Calculated properties

At the RPBE//rev-vdW-DF2 level, the decomposition of surface-bound MoO₂I₂ to surface-bound MoO₂I and I on Mo(321) with 5.4 coadsorbed Si atoms per nm² (cell cross-section 1.11 nm^2) shows an apparent activation energy relative to the gas-phase reactant of -1.96 eV and a ΔΔE_TS (covered − clean, each vs. gas phase) of 2.70 eV.
At the rev-vdW-DF2 level, the reaction Ir(CH2CHCH2)(CO)3* → Ir(CH2CHCH)(CO)3* + H* on Ir(111) (remark: this method missed its lab check; the barrier may be far too high, as the path may not begin at the reactant's lowest pose; it probably has a faster way to split) shows an apparent activation energy relative to the gas-phase reactant of -3.26 eV.
At the RPBE//rev-vdW-DF2 level, the reaction Ru(dmbd)(CO)3* → Ru(dmbd)(CO)2* + CO* on Ru(0001) precovered with 7.5 CO per nm² (1.59 nm² cell, dmbd: 2,3-dimethylbutadiene) shows an apparent activation energy relative to the gas-phase reactant of 0.80 eV and a ΔΔE_TS (covered − clean, each vs. gas phase) of 1.75 eV.
At the RPBE//rev-vdW-DF2 level, the reaction Rh(C2H4)2(acac)* → Rh(C2H4)2* + acac* on Rh(111) precovered with 10.2 Si per nm² (1.57 nm² cell, acac: acetylacetonate) (remark: the saddle has no imaginary mode on a rigid slab; the surface itself rearranges; the top lies below the separated reactants or products) shows an apparent activation energy relative to the gas-phase reactant of -1.55 eV.